DFT results

formula, symmetry, case, method, remark, result
LaPd2Ge2, I4/mmm, strained +6.75% in shear between [100] and [001], r²SCAN, -, mean nearest-neighbour distance 2.648 Å; minimum distance from La to its nearest neighbors 3.196 Å; longest La–neighbour distance in the first coordination sphere 3.509 Å
Li2TiTa, Pmm2, on the lattice of Li2ScTa, PBEsol, -, mean nearest-neighbour distance 2.747 Å; mean distance d_avg of the 12 nearest atoms from the Ti site 2.993 Å
Mg3Cd4HgS8, Pm, in the Mg3Cd4HgSe8 lattice, LDA, -, mean nearest-neighbour distance 2.572 Å; mean distance d_avg of the 4 nearest atoms from the S site 2.589 Å
neodymium copper oxide, I4/mmm, "(001) in-plane biaxial strain of +1.5%, no out-of-plane cell relaxation", PBEsol, -, mean nearest-neighbour distance 2.170 Å; minimum distance from Nd to its nearest neighbors 2.317 Å; longest Nd–neighbour distance in the first coordination sphere 2.623 Å
BaCaZr2O6, P4/mmm, in the SrCaZr2O6 lattice, PBE, -, mean nearest-neighbour distance 2.248 Å; mean distance d_avg of the 12 nearest atoms from the Ba site 2.958 Å
CaH2, Pnma, on the lattice of SrH2, PBEsol, -, mean nearest-neighbour distance 2.404 Å; mean distance d_avg of the 9 nearest atoms from the Ca site 2.558 Å
Ti5WC3, Cm, +1.12% shear strain between [010] and [100], PBEsol, -, mean nearest-neighbour distance 2.075 Å; minimum distance from C to its nearest neighbors 2.046 Å; longest C–neighbour distance in the first coordination sphere 2.129 Å
Ba3SnO4, -, "sheet, ε = +2% along the shortest lattice translation, zero transverse strain", PBEsol, -, mean nearest-neighbour distance 2.321 Å; vertical distance between the top and bottom atoms 2.192 Å; minimum distance from Sn to its nearest neighbors 2.134 Å; longest Sn–neighbour distance in the first coordination sphere 2.134 Å
TiVO4, Pmc21, "(001) in-plane biaxial strain of +2%, no out-of-plane cell relaxation", PBE, -, mean nearest-neighbour distance 1.851 Å; minimum distance from O to its nearest neighbors 1.783 Å; longest O–neighbour distance in the first coordination sphere 2.003 Å
PbCdSeTe, R3m, "(10-10) in-plane biaxial strain of +2.4%, no out-of-plane cell relaxation", PBE, -, mean nearest-neighbour distance 3.018 Å; minimum distance from Te to its nearest neighbors 3.065 Å; longest Te–neighbour distance in the first coordination sphere 3.309 Å
MgZn3S2Se2, P3m1, "+3% uniaxial strain along [1-100], other dimensions held", PBEsol, -, mean nearest-neighbour distance 2.410 Å; minimum distance from S to its nearest neighbors 2.340 Å; longest S–neighbour distance in the first coordination sphere 2.468 Å
Ag8Cu7Al, P3m1, "uniaxial [11-20] strain of +1.5%, laterally clamped", PBE, -, mean nearest-neighbour distance 2.695 Å; minimum distance from Al to its nearest neighbors 2.556 Å; longest Al–neighbour distance in the first coordination sphere 2.861 Å
fluorite-type tin(IV) oxide, Fm-3m, -, r²SCAN, doubtful, mean nearest-neighbour distance 2.199 Å; unit cell dimension a 5.077 Å; mean distance d_avg of the 8 nearest atoms from the Sn site 2.199 Å
zincblende indium monoantimonide, -, "uniaxial [111] strain of +2.4%, laterally clamped", PBE, -, mean nearest-neighbour distance 2.890 Å; minimum distance from Sb to its nearest neighbors 2.890 Å; longest Sb–neighbour distance in the first coordination sphere 2.917 Å
HfTiS2Se2, -, "sheet, ε_biax = +0.8% in plane", r²SCAN, -, mean nearest-neighbour distance 2.511 Å; vertical distance between the top and bottom atoms 3.088 Å; minimum distance from Ti to its nearest neighbors 2.454 Å; longest Ti–neighbour distance in the first coordination sphere 2.581 Å
HfZr2TaSe8, C2/m, strained +1.2% in shear between [001] and [010], r2SCAN+D3(BJ), -, mean nearest-neighbour distance 2.645 Å; minimum distance from Zr to its nearest neighbors 2.668 Å; longest Zr–neighbour distance in the first coordination sphere 2.676 Å